## PH3 adsorbed on Al/Ru-terminated RuAl(110)
optB88-vdW//rev-vdW-DF2 results
remark: the same calculation in rev-vdW-DF2 missed its lab check; some starts fell apart, so it may be short-lived
surface binding energy of the adsorbate, E_b (negative if bound): -1.68 eV

## CH3CHCH2 on Al/Rh-terminated RhAl(110) with 5.9 preadsorbed Al(CH3) per nm², in-plane cell area 1.01 nm²
optB88-vdW//rev-vdW-DF2 results
remark: the same calculation in rev-vdW-DF2 missed its lab check on clean surfaces
surface binding energy of the adsorbate, E_b (negative if bound): -0.28 eV

## WF6 adsorbed on bare Ge(111), with adatoms and rest atoms (2×2), coverage 0.60 per nm², intact
RPBE-D3//r2SCAN+rVV10 results
remark: the same calculation in r2SCAN+rVV10 missed its lab check
adsorption energy, negative when adsorption is favourable: -0.28 eV

## Si2Cl6 adsorbed on Si-terminated C54-TiSi2(111) precovered with 8.8 Br per nm², 1.36 nm² cell
optB88-vdW//rev-vdW-DF2 results
remark: the same calculation in rev-vdW-DF2 missed its lab check on clean surfaces; the surface itself rearranges; the layer rearranges into a lower form than its reference; the search may have missed a lower arrangement of the layer; may include a further rebuilding of the surface; the layer is metastable
surface binding energy of the adsorbate, E_b (negative if bound): -0.54 eV
ΔΔE_ads vs. clean surface (positive = weaker binding): 0.11 eV

## N2H4 on acac-precovered Ir(211) (1.6 acac/nm²), 1.82 nm² cell, acac: acetylacetonate
rev-vdW-DF2 results
remark: this method missed its lab check on clean surfaces; the layer rearranges into a higher form than its reference, and a lower one may exist; the layer has a lower arrangement that the search missed; the search may have missed a lower arrangement of the layer
surface binding energy of the adsorbate, E_b (negative if bound): -2.14 eV

## HN(CH3)2 surface species on NiSi(010) with Ni and Si in the outermost layer (axis lengths b < a < c)
optB88-vdW//rev-vdW-DF2 results
remark: the same calculation in rev-vdW-DF2 missed its lab check
surface binding energy of the adsorbate, E_b (negative if bound): -1.45 eV
formation energy w.r.t. CH4(g) + NH3(g) + H2(g): 0.43 eV

## SiH3I adspecies on the Si termination of Mo5Si3(110)
rev-vdW-DF2 results
remark: this method missed its lab check; some starts fell apart, so it may be short-lived
surface binding energy of the adsorbate, E_b (negative if bound): -1.41 eV
formation energy w.r.t. SiH4(g) + HI(g) + H2(g): -2.07 eV

## NO adsorbate on a substrate-free WSe2 monolayer, adsorbed as the whole molecule, 0.66 per square nanometre
ωB97M-V//r2SCAN+rVV10 results
remark: not checked against measurements
adsorption energy, negative when adsorption is favourable: -0.12 eV

## Ni(CO)4 adsorbed on Si-terminated NiSi2(111) precovered with 15.6 Ni per nm², 1.15 nm² cell
RPBE//rev-vdW-DF2 results
remark: the same calculation in rev-vdW-DF2 missed its lab check on clean surfaces; an adsorbed state may be short-lived; it may split as it lands
surface binding energy of the adsorbate, E_b (negative if bound): 0.08 eV

## Ru(CO)4 adsorbed on Ru/Si-terminated CsCl-type RuSi(110) precovered with 4.1 CO per nm², in-plane cell area 0.97 nm²
optB88-vdW//rev-vdW-DF2 results
remark: the same calculation in rev-vdW-DF2 missed its lab check on clean surfaces; it may split as it lands
surface binding energy of the adsorbate, E_b (negative if bound): -3.00 eV
ΔΔE_ads vs. clean surface (positive = weaker binding): 0.24 eV

## isopropanol adsorbed on clean Al(111), adsorbed as the whole molecule, 0.91 per square nanometre
vdW-DF2 results
remark: the same calculation in r2SCAN+rVV10 missed its lab check
adsorption energy, negative when adsorption is favourable: -0.47 eV

## N2 on Cp-precovered Ru(0001) (1.9 Cp/nm²), in-plane cell area 1.59 nm²
RPBE//rev-vdW-DF2 results
remark: the same calculation in rev-vdW-DF2 missed its lab check on clean surfaces
surface binding energy of the adsorbate, E_b (negative if bound): -0.23 eV

## NH2 adsorbate on a substrate-free MoSe2 monolayer, adsorbed as the whole molecule, 0.66 per square nanometre
ωB97M-V//r2SCAN+rVV10 results
remark: not checked against measurements
adsorption energy, negative when adsorption is favourable: -0.17 eV

## IrCl3 adsorbed on Si-terminated IrSi(011) (axes b < a < c) with 12.7 H per nm² adsorbed beforehand, in-plane cell area 1.57 nm²
RPBE//rev-vdW-DF2 results
remark: the same calculation in rev-vdW-DF2 missed its lab check on clean surfaces; it may split as it lands
surface binding energy of the adsorbate, E_b (negative if bound): -2.58 eV

## MoO2(acac)2 adsorbed on Mo(321) precovered with 1.2 acac per nm², 1.67 nm² cell, acac: acetylacetonate
RPBE//rev-vdW-DF2 results
remark: the same calculation in rev-vdW-DF2 missed its lab check on clean surfaces
surface binding energy of the adsorbate, E_b (negative if bound): -2.24 eV

## Si(OEt)4 adsorbed on fluorinated β-Ga2O3(010), with 2.9 terminal F and 8.7 bridging F per nm², adsorbed as the whole molecule, 0.73 per square nanometre
ωB97M-V//r2SCAN+rVV10 results
remark: not checked against measurements; the surface is metastable, as it has a lower form
adsorption energy, negative when adsorption is favourable: -2.48 eV

## CH3CH2OH on the methylcyclopentadienyl-modified Rh(111) slab (initial MeCp surface density 1.9 per nm²), in-plane cell area 1.57 nm²
optB88-vdW//rev-vdW-DF2 results
remark: the same calculation in rev-vdW-DF2 missed its lab check on clean surfaces
surface binding energy of the adsorbate, E_b (negative if bound): -0.73 eV

## Ti(NMe2)4 adsorbed on bare Si0.5Ge0.5(100), with buckled dimers (p(2×2)), adsorbed as the whole molecule, 0.82 per square nanometre
ωB97M-V//r2SCAN+rVV10 results
remark: the same calculation in r2SCAN+rVV10 missed its lab check; partly dissociated, with a bond stretched by over 18%; one random arrangement of the alloy
adsorption energy, negative when adsorption is favourable: -3.53 eV

## HCl adsorbed on Si-terminated CoSi2(111) precovered with 5.4 N per nm², 1.12 nm² cell
optB88-vdW//rev-vdW-DF2 results
remark: the same calculation in rev-vdW-DF2 missed its lab check on clean surfaces; the surface itself rearranges; the layer rearranges into a lower form than its reference; an adsorbed state may be short-lived; only a state on top of the layer, and a chemisorbed one may have been missed; may include a further rebuilding of the surface; the layer is metastable
surface binding energy of the adsorbate, E_b (negative if bound): -0.26 eV

## W(CH3)6/CH3-covered tetragonal WSi2(112) (Si-terminated, 4.8 CH3/nm²), in-plane cell area 1.24 nm²
optB88-vdW//rev-vdW-DF2 results
remark: the same calculation in rev-vdW-DF2 missed its lab check on clean surfaces
surface binding energy of the adsorbate, E_b (negative if bound): -0.50 eV
ΔΔE_ads vs. clean surface (positive = weaker binding): 0.23 eV

## CF2/H:4H-SiC(000-1), with each top-layer C bonded to a single H, adsorbed as the whole molecule, 1.02 per square nanometre
ωB97M-V//r2SCAN+rVV10 results
remark: not checked against measurements; at best metastable, as a reacted form is lower in r2SCAN+rVV10
adsorption energy, negative when adsorption is favourable: -0.14 eV

## N2H4 adsorbed on amorphous HfO2 with 6.7 F per nm², coverage 0.84 per nm², intact
ωB97M-V//r2SCAN+rVV10 results
remark: not checked against measurements; one small patch, and a learned potential made the glass; the surface is metastable, as it has a lower form; a bond of the surface opens
adsorption energy, negative when adsorption is favourable: -1.83 eV

## EtOH adsorbed on β-Si3N4(0001) with 6.0 Cl and 6.0 NH per nm², adsorbed as the whole molecule, 0.67 per square nanometre
r2SCAN+rVV10 results
remark: not checked against measurements; at best metastable, as a reacted form is lower in r2SCAN+rVV10
adsorption energy, negative when adsorption is favourable: -0.28 eV

## Hf(NMe2)4 adsorbed on GaN(10-10), with one NH2 on each top Ga and one H on each top N, adsorbed as the whole molecule, 1.01 per square nanometre
ωB97M-V//r2SCAN+rVV10 results
remark: not checked against measurements
adsorption energy, negative when adsorption is favourable: -1.26 eV